crystal; symmetry; case; method; calculated largest gap near EF [eV]; calculated E_LUMO − E_HOMO [eV]
In₆GaN₇; No. 148; neutral In vacancy, 28-atom supercell; HSE; 1.302; 0.000